Computed values

We ran r²SCAN on the (111) face of Ba1 La1 S1 Sn1 in Cmcm and found that its E_vac − E_F is 2.67 eV.